3R-ScAgO₂ by the study of doping limits (r2SCAN, against HSE06's band edges) => n-type doping limit (E_CBM − E_F) 1.07 eV
GaInCuAgTe₄ [#82], v_Ag⁰, Ag-rich by DFT (r2SCAN) => ΔE_f 0.39 eV
Ti₁₂Hf₄CaBa₁₅O₄₈ [#160] by hybrid DFT (HSE06) => volume per atom 13.3 Å³/atom
V5Au [Cmmm] by DFT (r2SCAN) => maximum on-site magnetic moment 1.31 μB, saturation magnetisation μ_0M_s 0.00 T, absolute DOS spin polarization at E_F 0.00 %
rhombohedral BiAgSe₂ [#166], ISPIN = 1 by r2SCAN+rVV10 => formation energy per atom -0.33 eV atom⁻¹ [experimental value: BiAgSe2 (P-3m1): formation enthalpy = -94.1 kJ/mol (298 K, EMF)]
SrPH [Pnma] by hybrid DFT (HSE06) => computed band gap 1.47 eV
CaZn(CO3)2 [R-3], neutral O vacancy, O-rich by DFT (r2SCAN) => ΔE_f 4.70 eV
CaPtIn2 [Cmcm] by DFT (r2SCAN) => bulk modulus 75 GPa